Calculated properties

| Compound | Case | Method | Remark | Result |
|---|---|---|---|---|
| bare rutile SnO₂(110) | ordered monolayer of the carboxylic acid C12H24O2 (R-COOH → RCOO* + H*, R = undecyl, H* on a surface anion), 3.11 molecules per nm², 2 per cell | r²SCAN+rVV10 on rev-vdW-DF2 geometries | not checked against measurements; sensitive to the slab's thickness | grafting energy per molecule from the vapour onto the ungrafted surface (favourable when negative) -3.42 eV |
| bare (111)-oriented silver surface | ordered monolayer of the sulfonic acid C8H18O3S (R-SO3H → RSO3* + ½ H2, R = octyl), 3.47 molecules per nm², 1 per cell | rev-vdW-DF2 | not checked against measurements | grafting energy per molecule from the vapour onto the ungrafted surface (favourable when negative) -1.33 eV; reaction energy per unit area relative to the uncoated surface and gas-phase molecules (negative = favorable) -4.6 eV/nm²; surface work function prior to functionalisation 4.81 eV |